DFT results

r²SCAN+rVV10 predicts that the reaction H(surface) + 1/2 Cl2(g) → Cl(surface) + 1/2 H2(g) on Si(110), with one H on each top Si atom, after replacing 9.6 H per nm² by Cl (1.25 nm² cell) (remark: this method missed its lab check on metals) has a mean reaction energy (from zero up to this coverage) of -1.59 eV.